Computed values

| compound | theory | remark | result |
|---|---|---|---|
| sodium (110)/holmium arsenide (100) interface | r2SCAN+rVV10 | - | work of separation W_sep 0.694 J m⁻²; shortest nearest-neighbor distance across the interface 2.87 Å; ΔΦ (Na relative to HoAs) -1.10 eV |
| Nb₃Si (110)/bcc tungsten (110) interface | r2SCAN+rVV10 | - | work of separation W_sep 5.73 J m⁻²; shortest nearest-neighbor distance across the interface 2.60 Å; ΔΦ (Nb₃Si relative to W) -0.644 eV |
| zirconium ditelluride (0001)/cesium tellurium chloride (110) interface | r2SCAN+rVV10 | this method failed a lab check: work of separation | work of separation W_sep 0.142 J m⁻² |
| barium oxide (100)/K₂HgO₂ (001) interface | r2SCAN+rVV10 | - | work of separation W_sep 0.816 J m⁻²; shortest nearest-neighbor distance across the interface 2.66 Å; interface dipole 1.44 eV |
| magnesium fluoride (100)/thallium bromide (110) interface | r2SCAN+rVV10 | - | work of separation W_sep 0.239 J m⁻²; shortest nearest-neighbor distance across the interface 2.70 Å; interface dipole 0.418 eV |
| chromium (111)/CaZn₂P₂ (0001) interface | r2SCAN+rVV10 | this method failed a lab check: work of separation | work of separation W_sep 2.62 J m⁻² |
| ScAlN₂ (110) [wurtzite (10-10)]/calcium sulfide (100) interface | r2SCAN+rVV10 | - | work of separation W_sep 0.893 J m⁻²; shortest nearest-neighbor distance across the interface 2.51 Å; interface dipole -0.325 eV |
| titanium diselenide (0001)/InGaAs₂ (100) [zincblende (110)] interface | r2SCAN+rVV10 | this method failed a lab check: work of separation | work of separation W_sep 0.279 J m⁻² |
| I4/mmm Ca4Sb2O(001) on Fd-3m Ge(100), fit 2 | r2SCAN+rVV10 | - | work of separation W_sep 0.903 J m⁻²; shortest nearest-neighbor distance across the interface 2.78 Å; interface dipole -0.940 eV |
| platinum (111)/sodium arsenide (0001) interface | r2SCAN+rVV10 | this method failed a lab check: work of separation | work of separation W_sep 1.58 J m⁻² |
| aluminum (111)/zinc metagermanate (0001) interface | r2SCAN+rVV10 | this method failed a lab check: work of separation | work of separation W_sep 0.952 J m⁻² |
| tin monoxide (001)/tungsten trioxide (001) interface | r2SCAN+rVV10 | - | work of separation W_sep 0.578 J m⁻²; shortest nearest-neighbor distance across the interface 2.97 Å; interface dipole -2.27 eV |
| Sr₃Sn₂O₇ (100)/strontium stannate (010) interface | r2SCAN+rVV10 | - | work of separation W_sep 3.04 J m⁻²; shortest nearest-neighbor distance across the interface 2.05 Å; interface dipole -1.85 eV |
| magnesium sulfide (100)/magnesium scandium sulfide (100) interface, fit 2 | r2SCAN+rVV10 | - | work of separation W_sep 0.414 J m⁻²; shortest nearest-neighbor distance across the interface 2.51 Å; interface dipole -1.11 eV |
| germanium monosulfide (100)/iron diarsenide (010) interface | r2SCAN+rVV10 | - | work of separation W_sep 0.433 J m⁻²; shortest nearest-neighbor distance across the interface 2.88 Å; interface dipole -0.329 eV |
| β-W (110)/Ca₃SnO (110) interface | r2SCAN+rVV10 | this method failed a lab check: work of separation | work of separation W_sep 2.36 J m⁻² |
| rhombohedral perovskite-type lanthanum aluminate (101̄4)–molybdenum (110) interface | r2SCAN+rVV10 | this method failed a lab check: a work of adhesion's change between two substrates | work of separation W_sep 1.89 J m⁻²; work of adhesion (lesser of the work of separation and twice the metal surface energy) 1.89 J m⁻²; wetting angle 116 deg |
| Rb₂Se₃ (010)/silicon (110) interface, fit 4 | r2SCAN+rVV10 | - | work of separation W_sep 0.979 J m⁻²; shortest nearest-neighbor distance across the interface 2.37 Å; interface dipole -2.44 eV |
| CaO₂H₂ (0001)/vanadium pentoxide (001) interface | r2SCAN+rVV10 | - | work of separation W_sep 0.259 J m⁻²; shortest nearest-neighbor distance across the interface 2.36 Å; interface dipole -2.24 eV |
| OsAs₂ (010)/gallium arsenide (110) interface | r2SCAN+rVV10 | - | work of separation W_sep 1.62 J m⁻²; shortest nearest-neighbor distance across the interface 2.48 Å; interface dipole 0.0129 eV |
| chromium aluminum carbide (0001)/tetragonal lead titanate (100) interface | r2SCAN+rVV10 | this method failed a lab check: work of separation | work of separation W_sep 2.73 J m⁻² |
| scandium diboride (0001)/ZrNi₃ (0001) interface, fit 2 | r2SCAN+rVV10 | - | work of separation W_sep 5.63 J m⁻²; shortest nearest-neighbor distance across the interface 2.12 Å; ΔΦ (ScB₂ relative to ZrNi₃) 1.20 eV |
| tantalum (111)/rhombohedral indium monoselenide (0001) interface | r2SCAN+rVV10 | this method failed a lab check: work of separation | work of separation W_sep 2.55 J m⁻² |
| hexagonal zinc sulfide (101̄0) [4H polytype]/silver thiophosphate (010) interface | r2SCAN+rVV10 | - | work of separation W_sep 0.499 J m⁻²; shortest nearest-neighbor distance across the interface 2.43 Å; interface dipole 0.192 eV |
| barium hydride iodide (001)/titanium dioxide (100) (P4₂/mnm) interface | r2SCAN+rVV10 | - | work of separation W_sep 0.415 J m⁻²; shortest nearest-neighbor distance across the interface 3.03 Å; interface dipole -0.131 eV |
| Na₂HgO₂ (001)/rhombohedral barium titanate (112̄0) interface | r2SCAN+rVV10 | - | work of separation W_sep 0.495 J m⁻²; shortest nearest-neighbor distance across the interface 2.20 Å; interface dipole -1.31 eV |
| P63mc InN(0001)A on R-3m RbNdO2(0001) | r2SCAN+rVV10 | - | work of separation W_sep 0.460 J m⁻²; shortest nearest-neighbor distance across the interface 3.04 Å; interface dipole 2.80 eV |
| β-YF3-type yttrium fluoride (010)–rhodium (111) interface | r2SCAN+rVV10 | this method failed a lab check: a work of adhesion's change between two substrates | work of separation W_sep 0.380 J m⁻²; work of adhesion (lesser of the work of separation and twice the metal surface energy) 0.381 J m⁻²; wetting angle 149 deg |
| Fd-3m NdMg2(100) on Pa-3 ZnSe2(100) | r2SCAN+rVV10 | this method failed a lab check: work of separation | work of separation W_sep 3.57 J m⁻² |
| Fm-3m VN(100) on C2/m Sr2Ru3O10(110) | r2SCAN+rVV10 | - | work of separation W_sep 3.45 J m⁻²; shortest nearest-neighbor distance across the interface 1.67 Å; ΔΦ (VN relative to Sr₂Ru₃O₁₀) -1.73 eV |
| Bi₃Se₄ (0001)/lead selenide (111) interface | r2SCAN+rVV10 | this method failed a lab check: work of separation | work of separation W_sep 0.343 J m⁻² |
| lutetium (101̄1)/rubidium oxide (100) interface, fit 4 | r2SCAN+rVV10 | this method failed a lab check: work of separation | work of separation W_sep 0.317 J m⁻² |